Simulation summary

When the C<sub>O</sub>–W<sub>Hf</sub> center in monoclinic hafnium oxide (No. 14) (charge -2, spin 1, on the O site with 4 Hf at a mean 2.20 Å, about C1 symmetry, nucleus: Hf with 6 O at 2.08 to 2.30 Å and 1 C at 2.10 Å, 3.88 Å from the atom with the most spin) is calculated with r2SCAN on HSE06 geometries, the N↑ − N↓ in the atom's Voronoi cell is 0.062 electrons.